Computed values

ferroelectric orthorhombic hafnia, Ta–Sr defect pair (Ta_Hf–Sr_Hf), charge -2, spin 1/2, about C1 symmetry by hybrid DFT (HSE06) (remark: the electron may be partly the host's own) → summed spin population Σρ(Hf) 0.06 electrons, summed spin population Σρ(O) 0.23 electrons, summed spin population Σρ(Sr) 0.00 electrons, summed spin population Σρ(Ta) 0.71 electrons
zircon-type hafnium orthosilicate, Si–N defect pair (Si_Hf–N_O), charge 0, spin 1/2, about Cs symmetry by PBEsol on HSE06 geometries → summed spin population Σρ(Hf) -0.01 electrons, summed spin population Σρ(N) 0.81 electrons, summed spin population Σρ(O) 0.19 electrons, summed spin population Σρ(Si) 0.01 electrons
m-zirconium dioxide, Y–Hf defect pair (Y_Zr–Hf_Zr), charge +1, spin 1, about C1 symmetry by DD-PBE0 on HSE06 geometries → summed spin population Σρ(Hf) 0.00 electrons, summed spin population Σρ(O) 2.07 electrons, summed spin population Σρ(Y) -0.01 electrons, summed spin population Σρ(Zr) -0.06 electrons
HfZrO4 in Pc, La on Hf's site next to W on Hf's site, polar orthorhombic phase, Hf and Zr in alternate (001) planes, charge -1, spin 1, about C1 symmetry by r2SCAN on HSE06 geometries → summed spin population Σρ(Hf) 0.02 electrons, summed spin population Σρ(La) 0.01 electrons, summed spin population Σρ(O) 0.43 electrons, summed spin population Σρ(W) 1.47 electrons, summed spin population Σρ(Zr) 0.08 electrons